[r²SCAN] TaNi3Zn2 in P4/mmm: bulk modulus B = 186 GPa
[r²SCAN] W2NiPt8 in C2/m, No. 12: bulk modulus B = 265 GPa
[r²SCAN] Sr2RhAuAl4 in Amm2: bulk modulus B = 58 GPa
[r2SCAN+U] InWO4 in Cmmm, No. 65: bulk modulus B = 214 GPa
[r²SCAN] Ba2PdCuAl4 in Amm2, No. 38: bulk modulus B = 52 GPa
[r2SCAN+rVV10] C2H5IN6PbS in P21/c, No. 14: bulk modulus B = 22 GPa
[r²SCAN] Bi2MnPtO8 in Cmmm, No. 65: bulk modulus B = 175 GPa
[r²SCAN] TiTaSi in P-62m, No. 189: bulk modulus B = 190 GPa
[r2SCAN+rVV10] Sr3Rh2Bi4 in C2/m, No. 12: bulk modulus B = 50 GPa
[r²SCAN] Au4SnSb3 in Imm2, No. 44: bulk modulus B = 91 GPa
[r²SCAN] Pt3Si in P21/m, No. 11: bulk modulus B = 212 GPa
[r²SCAN] BaCa2CuF8 in P-1, No. 2: bulk modulus B = 61 GPa
[r²SCAN] BaSc2O(BO3)2 in R32, No. 155: bulk modulus B = 73 GPa
[r2SCAN+U] RbMnZrF7 in Cmcm, No. 63: bulk modulus B = 67 GPa
[r²SCAN] Yb2Zn3Ge3 in C2/m, No. 12: bulk modulus B = 72 GPa
[r²SCAN] YIrSn in Pnma, No. 62: bulk modulus B = 129 GPa